With PBE+D3(BJ), we obtain for Bi2SbSe3 (P3m1) an enthalpy of formation of -0.3 eV/atom.